First-principles data

La$_2$Zn$_2$Si in C2/m, #12
functional: r²SCAN
absorption of a small sphere in water (400 to 700 nm): 18 μm²/μm³
absorption of a small sphere in water (700 to 1350 nm): 6.6 μm²/μm³

TiCuSi$_2$ in P4/nmm, #129
functional: r²SCAN
absorption of a small sphere in water (400 to 700 nm): 12 μm²/μm³
absorption of a small sphere in water (700 to 1350 nm): 4.5 μm²/μm³

Zr$_2$TiZn$_5$ in I4/mmm, #139
functional: r²SCAN
absorption of a small sphere in water (400 to 700 nm): 14 μm²/μm³
absorption of a small sphere in water (700 to 1350 nm): 4.9 μm²/μm³

NbMnRuZn in F-43m
functional: r²SCAN
absorption of a small sphere in water (400 to 700 nm): 8.8 μm²/μm³
absorption of a small sphere in water (700 to 1350 nm): 3.6 μm²/μm³

Ca$_2$Mg$_5$P$_3$N$_2$ in I4/mmm, #139
functional: r²SCAN
absorption of a small sphere in water (400 to 700 nm): 2.5 μm²/μm³
absorption of a small sphere in water (700 to 1350 nm): 14 μm²/μm³

IrPd$_4$Al$_5$ in P4/mmm, #123
functional: r²SCAN
absorption of a small sphere in water (400 to 700 nm): 29 μm²/μm³
absorption of a small sphere in water (700 to 1350 nm): 3.9 μm²/μm³

Ag$_4$SO$_4$ in I-42m, #121
functional: r²SCAN
absorption of a small sphere in water (400 to 700 nm): 3.8 μm²/μm³
absorption of a small sphere in water (700 to 1350 nm): 21 μm²/μm³

PdPt$_2$Se$_4$ in Fd-3m, #227
functional: r²SCAN
absorption of a small sphere in water (400 to 700 nm): 18 μm²/μm³
absorption of a small sphere in water (700 to 1350 nm): 3.4 μm²/μm³

Sc$_2$VGaN in P4/mmm, #123
functional: r²SCAN
absorption of a small sphere in water (400 to 700 nm): 13 μm²/μm³
absorption of a small sphere in water (700 to 1350 nm): 5.0 μm²/μm³

LaMgInSn in Pmmm
functional: r²SCAN
absorption of a small sphere in water (400 to 700 nm): 20 μm²/μm³
absorption of a small sphere in water (700 to 1350 nm): 4.5 μm²/μm³

Ti in Fmmm
functional: r²SCAN
absorption of a small sphere in water (400 to 700 nm): 16 μm²/μm³
absorption of a small sphere in water (700 to 1350 nm): 6.4 μm²/μm³

LaCr2Al20 in Fd-3m
functional: r²SCAN
absorption of a small sphere in water (400 to 700 nm): 11 μm²/μm³
absorption of a small sphere in water (700 to 1350 nm): 2.3 μm²/μm³

TiNb$_2$Ir$_5$ in Pbam, #55
functional: r²SCAN
absorption of a small sphere in water (400 to 700 nm): 7.4 μm²/μm³
absorption of a small sphere in water (700 to 1350 nm): 3.3 μm²/μm³

ZnGeAs$_2$ in P-4m2, #115
functional: r²SCAN
absorption of a small sphere in water (400 to 700 nm): 5.7 μm²/μm³
absorption of a small sphere in water (700 to 1350 nm): 3.0 μm²/μm³

LaCo2B2 in I4/mmm
functional: r²SCAN
absorption of a small sphere in water (400 to 700 nm): 18 μm²/μm³
absorption of a small sphere in water (700 to 1350 nm): 6.0 μm²/μm³

ordered Ba$_{0.25}$Sr$_{0.75}$Mg in P4/mmm, #123
functional: r²SCAN
absorption of a small sphere in water (400 to 700 nm): 32 μm²/μm³
absorption of a small sphere in water (700 to 1350 nm): 10 μm²/μm³

Y$_2$NiSn$_6$ in Cmmm, #65
functional: r²SCAN
absorption of a small sphere in water (400 to 700 nm): 13 μm²/μm³
absorption of a small sphere in water (700 to 1350 nm): 4.3 μm²/μm³

La$_2$Ru$_2$I in P6$_3$/mmc, #194
functional: r2SCAN+rVV10
absorption of a small sphere in water (400 to 700 nm): 11 μm²/μm³
absorption of a small sphere in water (700 to 1350 nm): 3.7 μm²/μm³

Ta$_3$Nb$_2$W in Imma, #74
functional: r²SCAN
absorption of a small sphere in water (400 to 700 nm): 14 μm²/μm³
absorption of a small sphere in water (700 to 1350 nm): 5.1 μm²/μm³

YPd$_4$Au in F-43m, #216
functional: r²SCAN
absorption of a small sphere in water (400 to 700 nm): 15 μm²/μm³
absorption of a small sphere in water (700 to 1350 nm): 4.8 μm²/μm³

ordered Hf$_{0.75}$Ti$_{0.25}$C in Pm-3m, #221
functional: r²SCAN
absorption of a small sphere in water (400 to 700 nm): 15 μm²/μm³
absorption of a small sphere in water (700 to 1350 nm): 6.5 μm²/μm³

NbCr2Ni9 in P4/mmm
functional: r²SCAN
absorption of a small sphere in water (400 to 700 nm): 8.9 μm²/μm³
absorption of a small sphere in water (700 to 1350 nm): 3.3 μm²/μm³

Sr$_3$Rh$_4$Si$_4$ in Immm, #71
functional: r²SCAN
absorption of a small sphere in water (400 to 700 nm): 22 μm²/μm³
absorption of a small sphere in water (700 to 1350 nm): 4.8 μm²/μm³

MoCr in Imma, #74
functional: r²SCAN
absorption of a small sphere in water (400 to 700 nm): 7.6 μm²/μm³
absorption of a small sphere in water (700 to 1350 nm): 2.3 μm²/μm³